Formula; Symmetry; Case; Functional; Remark; Result
Pd₄Sb₄Zr₃; I-42m; -; GGA-PBEsol; -; average electron effective mass 0.52 m_e
V2InO6; C2/m; +2.25% biaxial strain in the (001) plane; r²SCAN; -; volume 11.7 Å3/atom
AuGeRhS₄; Imma; -; MACE-MPA-0 (machine-learned potential); -; bulk modulus 86 GPa
As₂GeS₂Te₂; Pmm2; -; GGA-PBEsol; -; volume 24.4 Å3/atom
CdTe₃Zn₂; P3m1; -; MACE-MPA-0 (machine-learned potential); -; "second-order elastic constant C44 13.82 GPa; Hill-averaged Poisson ratio 0.323; longitudinal wave speed c_L in a polycrystal 3.408 km/s; speed of sound (shear waves, polycrystal) 1.742 km/s; θ_D from elastic constants 182.9 K"
NbSe₄Te₂W₂; P3m1; -; r2SCAN+rVV10; -; near-Fermi-level density of states (DOS, window half-width ≈ 0.2 eV) 0.503 states/eV per atom
MoCuAl2; P4/mmm; +2.4% biaxial strain in the (100) plane; PET-MAD-S 1.6 (machine-learned potential); -; volume 14.1 Å3/atom
SbAl3N2P2; P3m1; -; WC; -; near-Fermi-level density of states (DOS, window half-width ≈ 0.2 eV) 0.186 states/eV per atom
BaO₃P; Fm-3m; -; r²SCAN; -; average electron effective mass 0.32 m_e
CuNb₆Ni; Pm-3; -; HISS+SOC; -; volume 16.3 Å3/atom
Ba₄NiO₈Sb; Cmmm; -; GGA-PBEsol; -; ΔH_f -2.25 eV per atom
Ba₄CaO₅; I4/m; -; rigid-ion Morse (force field); without LO-TO splitting; maximum zone-center phonon frequency (no LO-TO splitting) 413 1/cm